amorphous indium gallium oxide with an atomic In:Ga ratio of 1:1, O atom (bonded to 2 In and 1 Ga; 3.38 Å from the defect) at an O vacancy holding one H (charge -1; as H on metal; the missing O was bonded to 3 In; nearest metals In at 1.6 Å, In at 2.1 Å, Ga at 3.1 Å, In at 3.5 Å and In at 3.6 Å) / LAK on r²SCAN geometries (remark: such values missed their lab check; a learned potential made the glass; it may ionize in a larger cell; metals trap two of the electrons, and in HSE06 such forms are almost never as stable as charge +1) / ¹⁷O quadrupole coupling constant (C_Q): 4.12 MHz
a-Ga2O3, O atom (bonded to 4 Ga; to 3 Ga without the defect; 3.70 Å from the defect) at an O vacancy holding two H (charge +2; as one H on metal and a hydroxyl; the missing O was bonded to 3 Ga; nearest metals Ga at 1.8 Å, Ga at 1.9 Å, Ga at 2.2 Å, Ga at 2.8 Å and Ga at 2.9 Å) / r2SCAN meta-GGA (remark: such values missed their lab check; a learned potential made the glass) / ¹⁷O quadrupole coupling constant (C_Q): -3.14 MHz / EFG tensor asymmetry: 0.49
amorphous InGaZnO4 of low density (4.75 g/cm³), O atom (bonded to 2 In and 1 Ga; to 2 In and 2 Ga without the defect; 1.58 Å from the defect) at interstitial H (charge -1; as a hydroxyl; nearest metals Ga at 2.4 Å, In at 2.5 Å, In at 2.6 Å, In at 2.8 Å and Ga at 3.0 Å) / HSE06 on r²SCAN geometries (remark: such values missed their lab check; a learned potential made the glass; it may ionize in a larger cell; metals trap two of the electrons, and in HSE06 such forms are almost never as stable as charge +1) / ¹⁷O quadrupole coupling constant (C_Q): 4.63 MHz
amorphous indium zinc oxide with an atomic In:Zn ratio of 5:1, O atom (neighbours In at 2.11 Å (which has 5 O), In at 2.13 Å (6 O), In at 2.30 Å (5 O), In at 2.38 Å (6 O); 1.7 Å from the defect) at an O vacancy (charge +2; the missing O was bonded to 3 In; nearest metals In at 2.0 Å, In at 2.3 Å, In at 2.7 Å, In at 3.2 Å and In at 3.3 Å) / HSE06 on r²SCAN geometries (remark: such values missed their lab check; a learned potential made the glass) / ¹⁷O quadrupole coupling constant (C_Q): -2.30 MHz / EFG tensor asymmetry: 0.36
amorphous In-Ga-Zn oxide (In:Ga:Zn = 1:3:6), O atom (bonded to 2 In and 1 Ga at 1.88 to 2.21 Å), defect-free, quenched sample 2 / HSE06 on r²SCAN geometries (remark: such values missed their lab check; a learned potential made the glass; the sign means little, as η is near 1) / ¹⁷O quadrupole coupling constant (C_Q): 2.08 MHz
amorphous In-Ga-Zn oxide (In:Ga:Zn = 4:2:3), O atom (bonded to 3 In; to 4 In without the defect; 2.26 Å from the defect) at an O vacancy (charge +2; the missing O was bonded to 2 In, 1 Ga and 1 Zn; nearest metals In at 2.0 Å, Zn at 2.3 Å, Ga at 2.3 Å, In at 2.7 Å and In at 3.4 Å) / LAK on r²SCAN geometries (remark: such values missed their lab check; a learned potential made the glass; the structure isn't a minimum in HSE06) / ¹⁷O quadrupole coupling constant (C_Q): 4.19 MHz
amorphous In-Zn oxide (In:Zn = 1:5), O atom (bonded to 4 Zn at 1.95 to 2.04 Å) (the higher in coupling of 2 such), defect-free, quenched sample 1 / r²SCAN with semicore states (remark: such values missed their lab check; a learned potential made the glass) / ¹⁷O quadrupole coupling constant (C_Q): 2.77 MHz
amorphous indium gallium zinc oxide with an atomic ratio of In:Ga:Zn = 4:1:1, O atom (bonded to 3 In and 1 Ga; 2.57 Å from the defect) at an O vacancy holding two H (charge 0; as two H on metals; the missing O was bonded to 4 In; nearest metals In at 2.2 Å, In at 2.2 Å, In at 2.2 Å, In at 2.3 Å and In at 3.7 Å) / LAK on r²SCAN geometries (remark: such values missed their lab check; a learned potential made the glass; includes a lasting rearrangement of the glass) / ¹⁷O quadrupole coupling constant (C_Q): -2.31 MHz
amorphous In-Ga oxide (In:Ga = 1:2), O atom (bonded to 1 In and 3 Ga; to 3 Ga without the defect; 2.43 Å from the defect) at an O vacancy holding one H (charge -1; as H on metal; the missing O was bonded to 4 Ga; nearest metals Ga at 1.7 Å, Ga at 2.0 Å, Ga at 2.2 Å, Ga at 2.2 Å and Ga at 3.3 Å) / HSE06 on r²SCAN geometries (remark: such values missed their lab check; a learned potential made the glass; it may ionize in a larger cell; metals trap two of the electrons, and in HSE06 such forms are almost never as stable as charge +1) / ¹⁷O quadrupole coupling constant (C_Q): 4.50 MHz
amorphous In-Ga-Zn oxide (In:Ga:Zn = 1:2:1), O atom (bonded to 1 In, 2 Ga and 1 Zn at 1.91 to 2.24 Å), defect-free, quenched sample 3 / r²SCAN with semicore states (remark: such values missed their lab check; a learned potential made the glass) / ¹⁷O quadrupole coupling constant (C_Q): -2.91 MHz
amorphous indium gallium zinc oxide with an atomic ratio of In:Ga:Zn = 5:1:6, O atom (bonded to 2 In and 1 Zn; 3.10 Å from the defect) at an O vacancy holding one H (charge +1; as H on metal; the missing O was bonded to 1 In, 1 Ga and 2 Zn; nearest metals Ga at 1.8 Å, Zn at 2.0 Å, In at 2.1 Å, Zn at 2.7 Å and Zn at 3.0 Å) / HSE06 on r²SCAN geometries (remark: such values missed their lab check; a learned potential made the glass) / ¹⁷O quadrupole coupling constant (C_Q): 4.97 MHz
amorphous indium gallium zinc oxide with an atomic ratio of In:Ga:Zn = 1:1:2, O atom (bonded to 2 In and 1 Zn; 3.49 Å from the defect) at an O vacancy holding one H (charge -1; as H on metal; the missing O was bonded to 1 In, 1 Ga and 2 Zn; nearest metals In at 1.7 Å, In at 2.1 Å, Zn at 2.2 Å, Ga at 2.7 Å and Zn at 3.2 Å) / HSE06 on r²SCAN geometries (remark: such values missed their lab check; a learned potential made the glass; metals trap two of the electrons, and in HSE06 such forms are almost never as stable as charge +1; includes a lasting rearrangement of the glass) / ¹⁷O quadrupole coupling constant (C_Q): 2.86 MHz